DFT results

## PdKF6 (space group R-3m, no. 166), uniaxial strain ∥ [1-100]: -3.6%
DFT (PBEsol) results
density of states within about 0.2 eV of the Fermi level: 1.113 states/eV per atom
energy relative to the unstrained cell: 2.662 meV/atom
uniaxial stress, positive in tension: -1.533 GPa

## Ga3AgIr4 (space group P4/mmm, no. 123)
hybrid DFT (HSE06) results
remark: doubtful
density of states within about 0.2 eV of the Fermi level: 0.207 states/eV per atom

## Hf2Ge (space group I4/mcm), -1.6% biaxial strain in the (110) plane
HISS+SOC results
density of states within about 0.2 eV of the Fermi level: 0.318 states/eV per atom

## Pt2MoCrTi4 (space group P4/mmm, no. 123)
LAK results
remark: doubtful: the cells may be in different spin or electronic states, so their differences needn't come from the stated change
density of states within about 0.2 eV of the Fermi level: 0.661 states/eV per atom

## V2TaC2 (space group Immm, no. 71)
r²SCAN-L results
density of states within about 0.2 eV of the Fermi level: 0.501 states/eV per atom

## La6In2AlGe (space group F222)
hybrid DFT (HSE06) results
density of states within about 0.2 eV of the Fermi level: 0.598 states/eV per atom

## Ti5Co4Nb (space group P4/mmm, no. 123)
DFT (r2SCAN) results
density of states within about 0.2 eV of the Fermi level: 0.686 states/eV per atom
spin polarisation near the Fermi level: 39.11 %
largest spin moment on one atom: 1.317 μB

## PbHgSSe (space group R-3m)
SCAN+rVV10 results
density of states within about 0.2 eV of the Fermi level: 0.125 states/eV per atom

## Sc2GeN (space group P63/mmc, no. 194)
DFT (r2SCAN) results
density of states within about 0.2 eV of the Fermi level: 0.277 states/eV per atom

## CuMgSTe (space group P4/mmm, no. 123)
HSE12s results
density of states within about 0.2 eV of the Fermi level: 0.314 states/eV per atom
mean Fermi velocity: 5.559 10⁵ m/s

## FeB2 (space group Pmmn, no. 59)
DFT (PBEsol) results
density of states within about 0.2 eV of the Fermi level: 0.304 states/eV per atom

## Al3Nb4 (space group I4/mmm, no. 139), (001)-plane biaxial strain: -3%
mTASK results
density of states within about 0.2 eV of the Fermi level: 0.735 states/eV per atom

## ZnCeGe (space group P63/mmc, no. 194)
DFT (PBEsol) results
density of states within about 0.2 eV of the Fermi level: 2.648 states/eV per atom
spin polarisation near the Fermi level: 64.12 %
shear modulus (Hill average): 62.47 GPa
Young's modulus (Hill average): 148.1 GPa
elastic constant C11: 184.4 GPa
elastic constant C12: 41.48 GPa

## Ni7GeAs2 (space group I4/mmm, no. 139)
DFT (LDA) results
density of states within about 0.2 eV of the Fermi level: 0.473 states/eV per atom

## Pd2ZrMg (space group Cmmm, no. 65)
DFT (PBEsol) results
density of states within about 0.2 eV of the Fermi level: 0.608 states/eV per atom

## AgV3 (space group Pm-3m, no. 221), at 7.5 GPa
LDA (VWN) results
density of states within about 0.2 eV of the Fermi level: 1.622 states/eV per atom
mean Fermi velocity: 2.493 10⁵ m/s

## Pd4Au5 (space group I4/mmm)
mBEEF results
density of states within about 0.2 eV of the Fermi level: 0.529 states/eV per atom

## Cd3Ru2Y (space group P6/mmm, no. 191), at 10 GPa
SG4 results
density of states within about 0.2 eV of the Fermi level: 0.907 states/eV per atom

## Pd4OsSc5 (space group P4/mmm, no. 123)
MS0 results
density of states within about 0.2 eV of the Fermi level: 0.481 states/eV per atom

## PoSe3 (space group Im-3m, no. 229), (001)-plane biaxial strain: +1.5%
MS0 results
density of states within about 0.2 eV of the Fermi level: 0.576 states/eV per atom
mean Fermi velocity: 12.47 10⁵ m/s
mean in-plane stress, positive in tension: 1.883 GPa

## B2 PbSe
SCAN+rVV10 results
density of states within about 0.2 eV of the Fermi level: 0.427 states/eV per atom
mean Fermi velocity: 4.602 10⁵ m/s

## Ga4Ca5Ge (space group P4/mmm, no. 123)
hybrid DFT (HSE06) results
density of states within about 0.2 eV of the Fermi level: 0.372 states/eV per atom

## IrTiZr (space group Imma, no. 74), (001) in-plane biaxial strain of +1%, no out-of-plane cell relaxation
DFT (PBEsol) results
density of states within about 0.2 eV of the Fermi level: 0.808 states/eV per atom
energy relative to the unstrained cell: 3.938 meV/atom
mean in-plane stress, positive in tension: 3.928 GPa

## Cu4AgPt3 (space group P2/m, no. 10)
DFT (PBEsol) results
density of states within about 0.2 eV of the Fermi level: 0.409 states/eV per atom